Simulation summary

formula; case; method; remark; mean distance from C to 3 Si neighbours (for the defect's C, 64-site cell, one k-point) [Å]
elemental silicon; C(Si)–V(Si), -2 charge state, slightly distorted from Cs to C1 symmetry; RPBE at r2SCAN's lattice; the ground state's spin is unsure; 1.882